formula & space group & method & result \\
\hline
NiGa2S4 & C2 & DFT (r2SCAN) & effective hole mass along a direction tilted 24° from the normal to the a–b plane 0.33 m0; m_h* at 5° from [10−1] 3.7 m0 \\
CoF3 & #152 & r2SCAN+U & m* of holes parallel to the (001) plane 14 m0 \\
NaV4O10 & #2 & r2SCAN+U & hole effective mass at 4° from the b axis 5.5 m0; m_h at 11° to the (100) plane normal 13 m0 \\
Rb4NpO6 & #167 & DFT (r2SCAN) & m* of holes parallel to the (001) plane 30 m0; c-axis hole effective mass 40 m0 \\
FeO3 & C2/m & r2SCAN+U+rVV10 & c-axis hole effective mass 1.3 m0; hole effective mass along b 3.3 m0 \\
3R-AgCrO2 & - & r2SCAN+U & m* of holes parallel to the (001) plane 3.1 m0 \\
Ag2BeSnTe4 & #121 & HSE06 + SOC & hole effective mass 0.19 m0; m_h* in the lightest direction 0.14 m0; largest principal hole effective mass 0.49 m0; hole density-of-states effective mass 0.15 m0; effective valence band density of states (300 K) 1.4e+18 cm⁻³ \\
Ca2NbO4 & #55 & DFT (r2SCAN) & hole effective mass along a 3.1 m0 \\
MnGeO3 & Pmma & r2SCAN+U & hole effective mass along a 2.4 m0; hole effective mass along b 15 m0; c-axis hole effective mass 19 m0 \\
ZnMn3O10 & #1 & r2SCAN+U+rVV10 & m_h* (19° from b*) 50 m0 \\
Co3Cr3Te2O16 & #8 & r2SCAN+U & hole effective mass along b 1.2 m0; hole effective mass along a 2.8 m0 \\
Ag2CdF6 & #2 & DFT (r2SCAN) & hole effective mass along a 3.2 m0; valence-band hole effective mass at an angle of 18° to c 30 m0 \\
MnOF2 & #2 & r2SCAN+U+rVV10 & hole effective mass at 2° from the b axis 17 m0 \\
Ba2YbTaO6 & R-3 & DFT (r2SCAN) & m* of holes parallel to the (001) plane 4.5 m0; c-axis hole effective mass 2.9 m0 \\
Co3O2F4 & #14 & r2SCAN+U & valence-band hole effective mass at an angle of 3° to c 7.1 m0 \\